Computed values

crystal; space group; case; method; remark; result
BiNb2SbS4; P-3m1; +1% biaxial strain in the (0001) plane; PBE; -; "strain energy 2.342 meV/atom; average in-plane stress (tensile positive) 1.882 GPa"
Mg2SiO4; Fd-3m; -0.8% uniaxial strain along [110]; rigid-ion Morse (force field); -; "strain energy 0.506 meV/atom; σ (uniaxial, tension positive) -2.099 GPa"
GeBi2Te4; -; 2D sheet, isotropic in-plane strain of +1%; PBEsol; -; "strain energy 1.250 meV/atom; mean in-plane stress (σxx + σyy)/2 (negative in compression) 1.049 N/m"
Ga2SeS; P3m1; under uniaxial strain of +1% in the [1-100] direction; PBE+D3(BJ); -; "strain energy 0.571 meV/atom; σ (uniaxial, tension positive) 0.904 GPa"
Sn2GeSi; P3m1; (0001) plane strained biaxially by +1.5%, remaining dimensions unchanged; PBE; -; "strain energy 4.683 meV/atom; average in-plane stress (tensile positive) 1.724 GPa"
Al2Mg3N4; C2/c; under uniaxial strain of +1.2% in the [100] direction; PBEsol; -; "strain energy 0.518 meV/atom; σ (uniaxial, tension positive) 1.330 GPa"
TiZr3Hf3N7; I4mm; under biaxial strain of -3.6% in the (100) plane; PET-MAD-S 1.6 (machine-learned potential); -; "strain energy 43.08 meV/atom; average in-plane stress (tensile positive) -17.48 GPa"
RuZrHf2N4; Pmmm; under biaxial strain of -1.6% in the (001) plane; PET-MAD-S 1.6 (machine-learned potential); -; "strain energy 7.882 meV/atom; average in-plane stress (tensile positive) -7.091 GPa"
AlIn3NSb3; R3m; +2.4% biaxial strain in the (0001) plane, other dimensions held; PET-MAD-S 1.6 (machine-learned potential); -; "strain energy 12.88 meV/atom; average in-plane stress (tensile positive) 2.946 GPa"
BaSrTi2O6 (BST 50/50); Fm-3m; under biaxial strain of -2% in the (111) plane; rigid-ion Morse (force field); -; "strain energy 12.41 meV/atom; average in-plane stress (tensile positive) -8.271 GPa"
Ba2FeNbO6 (barium ferroniobate); P4/mmm; under biaxial strain of -2% in the (001) plane; PET-OMat-S (machine-learned potential); -; "strain energy 10.57 meV/atom; average in-plane stress (tensile positive) -6.303 GPa"
LaOBiS2; -; sheet, -0.8% biaxial strain in its plane; PET-OMat-S (machine-learned potential); -; "strain energy 1.512 meV/atom; mean in-plane stress (σxx + σyy)/2 (negative in compression) -1.886 N/m"
delafossite CuRhO2; R-3m; +0.75% shear strain between [0001] and [1-100]; SevenNet-0 (machine-learned potential); -; "strain energy 0.041 meV/atom; shear stress 0.141 GPa"
RuCoPdNi; Pmmm; +3% biaxial strain in the (001) plane, other dimensions held; PET-OMat-S (machine-learned potential); -; "strain energy 27.82 meV/atom; average in-plane stress (tensile positive) 10.74 GPa"
BaAlBO3F2; P-62c; -0.75% uniaxial strain along [0001]; r²SCAN; -; "strain energy 0.301 meV/atom; σ (uniaxial, tension positive) -0.659 GPa"
Fe7W; Im-3m; +1.5% shear strain between [110] and [001]; EAM (force field); -; "strain energy 1.106 meV/atom; shear stress 1.955 GPa"
LiNbO3-type magnesium metastannate; -; under uniaxial strain of -2% in the [0001] direction; PET-OMat-S (machine-learned potential); -; "strain energy 2.808 meV/atom; σ (uniaxial, tension positive) -4.002 GPa"
MgZn5O6; P3m1; -1% biaxial strain in the (0001) plane; PBE; -; "strain energy 1.739 meV/atom; average in-plane stress (tensile positive) -2.139 GPa"
MnCoPt6; P4mm; +1% uniaxial strain along [100]; PET-OMat-S (machine-learned potential); -; "strain energy 0.626 meV/atom; σ (uniaxial, tension positive) 1.365 GPa"
Mo4S3Se4Te; Cm; +1.6% axial strain along [010] at fixed cross-section; PET-MAD-S 1.6+D3(BJ) (machine-learned potential); -; "strain energy 2.781 meV/atom; σ (uniaxial, tension positive) 2.648 GPa"
CaH2O2; -; 2D sheet, isotropic in-plane strain of +1.5%; revPBE+D3(BJ); -; "strain energy 1.641 meV/atom; mean in-plane stress (σxx + σyy)/2 (negative in compression) 0.840 N/m"
NiPdGeSi; Pm; under biaxial strain of +1.5% in the (001) plane; PET-OMat-S (machine-learned potential); -; "strain energy 3.508 meV/atom; average in-plane stress (tensile positive) 2.578 GPa"
GaInO3; R3c; -1.5% biaxial strain in the (0001) plane; CHGNet 0.3.0+D3(BJ) (machine-learned potential); -; "strain energy 5.244 meV/atom; average in-plane stress (tensile positive) -5.075 GPa"
WS2 (tungsten(IV) sulfide); -; 2D sheet, isotropic in-plane strain of +2%; GFN1-xTB (tight binding); -; "strain energy 9.962 meV/atom; mean in-plane stress (σxx + σyy)/2 (negative in compression) 2.585 N/m"
GaTi6As; P-6m2; (0001) plane strained biaxially by +2%, remaining dimensions unchanged; PBEsol; doubtful; strain energy 9.430 meV/atom
Ga2In2SSe3; P3m1; (0001) plane strained biaxially by +2%, remaining dimensions unchanged; PBE+D4; -; "strain energy 6.313 meV/atom; average in-plane stress (tensile positive) 1.840 GPa"
Co2GeSi; P21; +2.4% uniaxial strain along [001]; PBEsol; -; "strain energy 4.518 meV/atom; σ (uniaxial, tension positive) 5.162 GPa"
Cu2Ni2Co; R3m; under biaxial strain of -1.5% in the (0001) plane; MACE-MPA-0 (machine-learned potential); -; "strain energy 6.285 meV/atom; average in-plane stress (tensile positive) -6.201 GPa"
WZ gallium monoarsenide; -; -2.4% axial strain along [1-100] at fixed cross-section; Tersoff (force field); -; "strain energy 5.337 meV/atom; σ (uniaxial, tension positive) -3.213 GPa"
Sr2RbCsCl6; Amm2; under biaxial strain of +1% in the (001) plane; r²SCAN; -; "strain energy 0.489 meV/atom; average in-plane stress (tensile positive) 0.262 GPa"
SnCsIBr2 perovskite; P4/mmm; +2% axial strain along [110] at fixed cross-section; PBEsol; -; "strain energy 1.636 meV/atom; σ (uniaxial, tension positive) 0.673 GPa"
MoTiPdSe6; -; 2D sheet, isotropic in-plane strain of -2.4%; PBE; -; "strain energy 11.62 meV/atom; mean in-plane stress (σxx + σyy)/2 (negative in compression) -2.280 N/m"